Computed values

[MACE-MPA-0 (machine-learned potential)] Y6ScInN8 (C2/m), Zr substituting for Y (site 2 of 3), 1 in 12: energy of substitution = -0.50 eV
[PBE+D3] ordered Sb2Se0.5S2.5 (P2_1/m), P_Se center, 1 in 4 (remark: doubtful: it includes the strain energy of another functional's geometry): energy of substitution = 1.54 eV
[PBE] SnSi2O6 (C2), Al substituting for Sn, 1 in 4: energy of substitution = -2.15 eV
[PBEsol] MnFe2Al (Immm), Pb_Al center, under +0.75% of biaxial strain in the (100) plane ({110} on the underlying cubic axes), 1 in 8: energy of substitution = 3.18 eV
[MACE-MPA-0 (machine-learned potential)] 2H-WS2, Ta_W center, 1 in 8 (remark: doubtful: it includes the strain energy of another functional's geometry): energy of substitution = -0.26 eV
[PET-OMat-S+D3(BJ) (machine-learned potential)] zinc blende ZnO, Al_Zn center, 1 in 16: energy of substitution = -2.85 eV
[MACE-MPA-0 (machine-learned potential)] LiFeP (P4/nmm), Se substituting for P, 1 in 8: energy of substitution = 0.37 eV
[r2SCAN+rVV10] Ag2Nb4O11 (R3c), Cl_O center (site 5 of 5), 1 in 22 (remark: doubtful: it includes the strain energy of another functional's geometry): energy of substitution = 4.14 eV
[MACE-MPA-0 (machine-learned potential)] Co2NiSi6 (P-3m1), Fe_Co center, 1 in 8: energy of substitution = 0.56 eV
[PBEsol] BaFe2Al9 (P6/mmm), Ni substituting for Fe, 1 in 4: energy of substitution = -0.74 eV
[PBE+D3(BJ)] TaWS2Se2 (P3m1), As substituting for S (next to 3 Ta), 1 in 8: energy of substitution = 2.29 eV
[MACE-MPA-0 (machine-learned potential)] LaCu2Si2 (I4/mmm), Co_Cu center, 1 in 10: energy of substitution = -0.14 eV
[PBE+D3] ordered HgSe0.5Te0.5 (R3m), In_Hg center (next to 3 Se and 1 Te), 1 in 14 (remark: doubtful: it includes the strain energy of another functional's geometry): energy of substitution = -0.62 eV
[SevenNet-0 (machine-learned potential)] luzonite-type In0.25Ga0.75As, Zn_Ga center, 1 in 12: energy of substitution = 0.17 eV
[PET-MAD-S 1.6 (machine-learned potential)] Hf2TiN3 (I4/mmm), Nb_Hf center, 1 in 10: energy of substitution = 1.31 eV
[PBE] HfNb3C4 (R-3m), Ti substituting for Hf, 1 in 4: energy of substitution = 0.32 eV
[RPBE] HfMoCN (P3), W_Mo center (6-fold site), 1 in 9 (remark: doubtful: it includes the strain energy of another functional's geometry): energy of substitution = -0.06 eV
[LDA] delta-AuSn (P63/mmc), Bi substituting for Sn, 1 in 16: energy of substitution = 0.38 eV
[r²SCAN] KNa2BN2 (I4/mmm), Pb_Na center, 1 in 10: energy of substitution = 3.08 eV
[r²SCAN] ordered Ge0.375Si0.625 (R3m), Al_Ge center (site 2 of 3), 1 in 12: energy of substitution = 0.76 eV
[MS2] HfSe2 (P-3m1), Cl_Se center, under -0.75% of biaxial strain in the (0001) plane, 1 in 18 (remark: doubtful: it includes the strain energy of another functional's geometry): energy of substitution = -0.50 eV
[PBE] Li2PtOsO6 (R-3), Ta_Os center, 1 in 4 (remark: doubtful): energy of substitution = -6.14 eV
[PET-OMat-S+D3(BJ) (machine-learned potential)] ZrGeTe (P4/nmm), Br_Te center, 1 in 8: energy of substitution = -0.14 eV
[SCAN] 2H-AlP, Sn_Al center, 1 in 18 (remark: doubtful: it includes the strain energy of another functional's geometry): energy of substitution = 2.54 eV